Simulation summary

Task: estimate the r2SCAN+rVV10 result for initially clean w-ZnO(101̄0) after exchanging 6.0 O per nm² for 2 Cl each (cell area 1.34 nm²).
Answer: mean Bader charge on the unmodified surface, lifted Zn bonded to 3 added Cl 1.24 e and average Bader charge after modification on lifted surface Zn bonded to 3 added Cl 1.22 e

Q: What does RPBE//rev-vdW-DF2 give for COOH on the (110) surface of molybdenum precovered with 5.3 bromine atoms per nm² (A = 1.12 nm²) (remark: the same calculation in rev-vdW-DF2 missed its lab check on clean surfaces; the layer rearranges into a higher form than its reference, and a lower one may exist)?
A: The formation energy relative to H₂O(g), CH₄(g) and H₂(g) is 2.12 eV and the shift in adsorption energy vs. the clean surface (positive if weaker) is 0.58 eV.